DFT results

formula; space group; theory; result
In2SnGeBr6; P4mm; r2SCAN+rVV10; "hole mass (in the ab plane) 0.11 m_e; hole mass (along c) 0.14 m_e"
TlRuV2O8; No. 12; r2SCAN; "hole mass (at 6° from c) 1.5 m_e; hole mass (along b) 6.3 m_e; hole mass (at 6° from the normal to the bc plane) 21 m_e"
Pb3In2Br8; No. 12; r2SCAN+rVV10; "hole mass (at 20° from the normal to the ab plane) 0.41 m_e; hole mass (along b) 2.8 m_e; hole mass (along [10−1]) 3.7 m_e"
C8H18Cl4Si2; No. 2; r2SCAN+rVV10; "hole mass (at 5° from [011]) 1.0 m_e; hole mass (at 4° from [1−11]) 8.6 m_e; hole mass (at 22° from the normal to the bc plane) 17 m_e"
Rb2TlNpF8; No. 119; r2SCAN; hole mass (in the ab plane) 7.0 m_e
RaZn2P2; No. 139; r2SCAN; "hole mass (in the ab plane) 0.92 m_e; hole mass (along c) 0.24 m_e"
KBa2LaS4; P2/m; r2SCAN+rVV10; "hole mass (along b) 0.91 m_e; hole mass (at 12° from [101]) 1.5 m_e; hole mass (at 12° from [10−1]) 3.0 m_e"
Na6ZnO4; No. 186; r2SCAN; "hole mass (in the ab plane) 11 m_e; hole mass (along c) 2.3 m_e"
C21H14N2O2; No. 2; r2SCAN+rVV10; "hole mass (at 2° from b) 2.2 m_e; hole mass (at 17° from [1−11]) 6.3 m_e; hole mass (at 24° from [10−1]) 13 m_e"
CsAgPuCl6; No. 163; r2SCAN+rVV10; hole mass (in the ab plane) 14 m_e
Ca2BiCrO6; No. 11; r2SCAN+U; "hole mass (at 8° from c) 4.7 m_e; hole mass (at 8° from the normal to the bc plane) 17 m_e; hole mass (along b) 25 m_e"
BiIrF8; No. 11; r2SCAN+rVV10; hole mass (at 5° from a) 5.2 m_e
BaZn2F6; No. 162; r2SCAN; "hole mass (in the ab plane) 8.6 m_e; hole mass (along c) 42 m_e"
CaCuRhF6; P42nm; r2SCAN; hole mass (in the ab plane) 23 m_e
EuGa3(BO3)4; No. 5; r2SCAN; "hole mass (along b) 1.7 m_e; hole mass (at 14° from a) 3.3 m_e; hole mass (at 14° from the normal to the ab plane) 8.6 m_e"
ZnRu(NH3)4(NO)(OH)Cl4; Cmc21; r2SCAN+rVV10; "hole mass (along a) 37 m_e; hole mass (along c) 39 m_e"